DFT results

O replacing N near the interface of a SiO₂ overlayer on Si₃N₄, 0.5 Å deep in the a-Si₃N₄ layer measured from interface 2, bonded to 3 Si by DFT (r2SCAN) (remark: one site in one model; the same calculation in HSE06 missed its lab check) => effective correlation energy U (negative for negative-U behavior), charge state 0 0.59 eV
reaction AlH(CH3)2* → Al(CH3)2* + H* on Al-terminated γ-TiAl(110) precovered with 8.8 Cl per nm², in-plane cell area 1.37 nm² by r2SCAN+rVV10//rev-vdW-DF2 (remark: the same calculation in rev-vdW-DF2 missed its lab check on clean surfaces' barriers; the layer has a lower arrangement that the search missed; the surface itself rearranges; counts from the reactant's rearranged layer; the top may be too high, as its layer is in a higher form than the reactant's; the search may have missed a lower arrangement of the layer; may include a further rebuilding of the surface; the layer is metastable; any barrier to entering the layer is left out; the slab's lower magnetic state isn't used) => transition-state energy referenced to the vapor-phase reactant -0.93 eV
tetragonal (P42/nmc) Hf0.5Zr0.5O2 with Al on 6.25% of the cation sites, Gd on 6.25% of the cation sites and compensating vacancies on 3.12% of the O sites, stress-free, one quasi-random Hf14Zr14Al2Gd2O62 cell by HSE06 on r2SCAN+rVV10 geometries (remark: not checked against measurements; the tetragonal cell is distorted, and is tetragonal only on average; 4f levels left out) => calculated E_gap (counting any defect levels) 5.6 eV
a 4-atom In cluster on β-Si3N4(10-10) with 4.5 NH2 and 4.5 NH per nm², unreacted with the surface by r2SCAN+rVV10 (remark: this method missed its lab check; may include a change of the surface itself) => energy of the non-flat (heaped or upright) geometry referenced to the flat-lying geometry 0.62 eV
O vacancy near the monoclinic-ZrO₂(001)/amorphous-SiO₂ interface, 3.5 Å deep in the a-SiO₂ layer measured from interface 2, bonded to 2 Si by hybrid DFT (HSE06) (remark: one site in one model; a nearby site is lower; a lower state of another sort isn't counted; includes a wider rearrangement of the stack; this method missed its lab check) => effective correlation energy U (negative for negative-U behavior), charge state +1 -1.99 eV
Si dangling-bond defect of the Si_2O≡Si type near the interface of HfSiO₄ on Si(001), 0.6 Å into the Si from interface 2, the lower (001) face of Si against HfSiO4, total charge 0, reaction: Si-F + H2O → Si-OH + HF by HISS (remark: one path at one site in one model; not checked against measurements) => forward reaction barrier 2.10 eV, reverse barrier 1.09 eV, total-energy change from initial to final state 1.01 eV
monoclinic gallium oxide, silicon–lithium complex (SiGa–LiGa), C1-symmetry pair on gallium sites with coordination numbers 4 and 6, Q = -1 e by RPBE at r2SCAN's lattice => average distance between the defect Si atom and 4 neighboring O atoms 1.654 Å
rutile germanium dioxide (#136), ruthenium-for-germanium substitution (RuGe), N↑ − N↓ equivalent to 3 μB at q = +1 and 2 μB at q = 0 by DFT (r2SCAN) (remark: this method missed its lab check) => charge-state transition level (1+/0) referenced to the VBM 0.33 eV, charge-state transition level (1+/0) under the CBM 2.18 eV